DFT results

compound  system  theory  remark  result
Sr-doped tetragonal (P42/nmc) Hf0.5Zr0.5O2 with Sr on 9.38% of cation sites and compensating vacancies on 4.69% of O sites  zero pressure, one Zr15Hf14Sr3O61 SQS  r2SCAN+rVV10  the tetragonal cell is distorted, and is tetragonal only on average; the cell is held, and may deform if free; nearer to cubic than to tetragonal  Born effective charge Z* of Sr (average) 2.59 e; Born effective charge Z* of Hf (average) 5.27 e; Born effective charge Z* of Zr (average) 5.35 e; Born effective charge Z* of O (average) -2.65 e
strontium-substituted HfO2 in the ferroelectric o-phase (Pca21) with a cation doping level of 6.25%, a compensating vacancy concentration of 3.12% of O sites and sequential dopant filling of adjacent (001) cation layers  no applied stress or strain, modeled with a Hf30Sr2O62 cell  r2SCAN+rVV10  -  Born effective charge Z* of Sr (average) 2.62 e; Born effective charge Z* of Hf (average) 5.16 e; Born effective charge Z* of O (average) -2.58 e
Sr-doped tetragonal (P42/nmc) Hf0.5Zr0.5O2 with Sr on 3.12% of cation sites and compensating vacancies on 1.56% of O sites  in-plane cell vectors of the polar phase's (001) plane scaled by -1% biaxial strain, own orientation of lowest energy, one special quasi-random Zr16Hf15SrO63 cell  r2SCAN+rVV10  -  Born effective charge Z* of Sr (average) 2.63 e; Born effective charge Z* of Hf (average) 5.27 e; Born effective charge Z* of Zr (average) 5.40 e; Born effective charge Z* of O (average) -2.67 e